Simulation summary

| formula | system | method | remark | length of the Cu–H bond [angstrom] | smallest bond length d(Cu–Cu) [angstrom] | longest Cu-Cu bond distance [angstrom] |
|---|---|---|---|---|---|---|
| bare Cu(111) surface | surface Cu atom (bonded to H and 9 Cu; 0.1 Å above the adsorbate-free surface's top heavy atom; one of 3 alike) beside the adsorbed product of the step B2H6 → H* + B2H5* (B2H6 dissociates at its B-H bond), adsorption density 1.14 nm⁻² | r2SCAN+rVV10 | the product may have lower forms | 1.73 | 2.50 | 2.55 |